Computed values

Q: What does TASK give for Sn_Ga with added H near the a-HfO₂/a-InGa₃Zn₂O₈ interface (1.2 Å into the amorphous InGa3Zn2O8 from interface 1) (remark: one site in one model; one charge is only metastable; includes a wider rearrangement of the stack; the same calculation in HSE06 missed its lab check)?
A: The (+2/+1) charge transition level above the VBM of amorphous InGa₃Zn₂O₈ is 4.56 eV.